Calculated properties

Compound	Space group	Functional	Heat of formation [eV/atom]
Rh2Zn5	R-3m	r2SCAN	-0.36
La4Al3O10	I4/mmm, tetragonal	r2SCAN	-3.52
Heusler LiNi2Ge	Fm-3m, cubic	r2SCAN	-0.33
LaPS	Pnma	r2SCAN	-1.90
BaCa2Sb2	P-3m1, trigonal	r²SCAN+rVV10	-1.28
LaNiCd	P-62m, hexagonal	r2SCAN	-0.32
SrFe12O19	P63/mmc, hexagonal	r²SCANh	-1.92
Cs2Te5	Cmcm, orthorhombic	r²SCAN+rVV10	-0.69
Ca2Au4Ga3	Cmce, orthorhombic	r2SCAN	-0.61
Sr4FePtO8	Cmmm	HSE06	-2.12
As2Se2S	C2/m, monoclinic	rev-vdW-DF2	-0.12
Si2BP	P2221	r²SCAN+rVV10	-0.07